Q: What does HSE give for a (1 0 0)-oriented surface of SnMgNa$_2$Se$_4$ in I$\bar{4}$ (13.8-Å-thick slab)?
A: The electron affinity is 3.83 eV.